Q: What does r²SCAN give for a Ge atom occupying a Ti lattice site (GeTi) in Heusler TiCu$_2$Al (1 out of 8)?
A: The N(E) within ~0.4 eV of E$_F$ is 0.350 states/eV per atom.

Task: estimate the LDA result for a Rh atom occupying a Ta lattice site (RhTa) (site 1 of 2) in 4Hb-tantalum disulphide (1 out of 12).
Answer: N(E) within ~0.4 eV of E$_F$ 0.500 states/eV per atom

Q: What does r²SCAN give for Ti$_3$Se$_4$ in P6$_3$/m?
A: The N(E) within ~0.4 eV of E$_F$ is 0.596 states/eV per atom.

Task: estimate the LDA result for Pd$_2$In in Pnma.
Answer: N(E) within ~0.4 eV of E$_F$ 0.395 states/eV per atom

Q: What does optB88-vdW give for Y$_6$Ge$_2$BiTe$_3$ in C2/m?
A: The N(E) within ~0.4 eV of E$_F$ is 0.247 states/eV per atom.

Task: estimate the r2SCAN+SOC result for a Nb atom occupying a Si lattice site (NbSi) in CaF2-type cobalt disilicide (1 out of 16).
Answer: N(E) within ~0.4 eV of E$_F$ 0.367 states/eV per atom

Q: What does vdW-DF2 give for Sr$_2$NiCuSb$_2$ in P$\bar{6}$m2 (remark: doubtful)?
A: The N(E) within ~0.4 eV of E$_F$ is 0.443 states/eV per atom.

Q: What does HSE give for Rh$_3$Ge$_2$ in P$\bar{3}$m1 (remark: doubtful)?
A: The N(E) within ~0.4 eV of E$_F$ is 0.243 states/eV per atom.

Task: estimate the SCAN+rVV10 result for a neutral missing Al atom (VAl) (next to 4 Ag and 8 Al) in Ag$_3$Al$_5$ in P2/m (cell size N$_{atoms}$ = 32).
Answer: N(E) within ~0.4 eV of E$_F$ 0.329 states/eV per atom

Task: estimate the r2SCAN+rVV10 result for a neutral V-on-Ti antisite in TiTaV2O6 in R3 (40-atom cell).
Answer: N(E) within ~0.4 eV of E$_F$ 0.356 states/eV per atom, spin polarization near the Fermi level 19.43 %, net magnetic moment of the simulation cell (spin only) 22.99 μB and maximum local spin moment 2.173 μB

Q: What does HSE give for neutral O in an interstitial position ($\mathrm{O_{i}}$) in Ba$_2$CuN$_2$ in I4/mmm (cell size N$_{atoms}$ = 25)?
A: The N(E) within ~0.4 eV of E$_F$ is 0.471 states/eV per atom.

Q: What does HSE give for S substituting for Se (4-fold site) in Co4GaSe8 in I-4m2 (1 in 16)?
A: The N(E) within ~0.4 eV of E$_F$ is 0.315 states/eV per atom.

Task: estimate the HSE result for Ta$_7$WC$_4$ in Pm.
Answer: N(E) within ~0.4 eV of E$_F$ 0.258 states/eV per atom

Task: estimate the GGA-PBEsol result for neutral antisite Mn on the Si sublattice (MnSi) in Zr$_3$MnAl$_3$Si$_2$ in P$\bar{6}$2m (cell size N$_{atoms}$ = 27).
Answer: N(E) within ~0.4 eV of E$_F$ 0.706 states/eV per atom

Task: estimate the MS-PBEl result for F substituting for C in tetragonal YC2 in I4/mmm (1 in 16).
Answer: N(E) within ~0.4 eV of E$_F$ 0.233 states/eV per atom

Task: estimate the WC result for Ba$_6$MgPbO$_2$ in Fm$\bar{3}$m.
Answer: N(E) within ~0.4 eV of E$_F$ 0.746 states/eV per atom